First-principles data

Q: What does hybrid DFT (HSE06) give for O vacancy in amorphous In–Hf–O with a cation ratio In:Hf of 5:1 (remark: a learned potential made the glass; probably too shallow; leaves out levels buried in the valence band; some of its traps are shallow in r2SCAN, and may ionise in a larger cell)?
A: The standard deviation among sites of the filled Kohn-Sham defect level, charge state 0 is 0.45 eV.

Task: estimate the HSE06 (relaxed in HSE06) result for amorphous indium yttrium oxide (In:Y = 5:1 in atomic ratio) with interstitial hydrogen (remark: a learned potential made the glass; not checked against measurements; leaves out levels buried in the valence band; some of its traps are shallow in r2SCAN, and may ionise in a larger cell).
Answer: site-to-site scatter (1σ) of the occupied KS defect level, charge state -1, hydroxyl and two trapped electrons 0.26 eV

Task: estimate the hybrid DFT (HSE06) result for an O vacancy with one H inside, in amorphous InNbO (cation ratio In:Nb = 5:1) (remark: a learned potential made the glass; not checked against measurements; leaves out levels buried in the valence band; some of its traps are shallow in r2SCAN, and may ionise in a larger cell).
Answer: standard deviation among sites of the filled Kohn-Sham defect level, charge state -1 0.43 eV

Task: estimate the HSE06 (relaxed in HSE06) result for missing oxygen atom in amorphous Al-Sn-Zn oxide with Al, Sn and Zn in the atomic ratio 1:2:4 (remark: a learned potential made the glass; probably too shallow; leaves out levels buried in the valence band).
Answer: standard deviation among sites of the filled Kohn-Sham defect level, charge state 0 0.23 eV

Task: estimate the DD-PBE0 result for an O vacancy holding one H in amorphous In-Ga oxide (In:Ga = 1:2) (remark: a learned potential made the glass; not checked against measurements; leaves out levels buried in the valence band; some of its traps are shallow in r2SCAN, and may ionise in a larger cell).
Answer: standard deviation among sites of the filled Kohn-Sham defect level, charge state -1 0.37 eV

Q: What does HISS give for substitutional hydrogen on an oxygen site, H_O, in amorphous indium gallium tin oxide (In:Ga:Sn = 4:1:1) (remark: a learned potential made the glass; not checked against measurements; leaves out levels buried in the valence band; some of its traps are shallow in r2SCAN, and may ionise in a larger cell)?
A: The standard deviation among sites of the filled Kohn-Sham defect level, charge state -1 is 0.38 eV.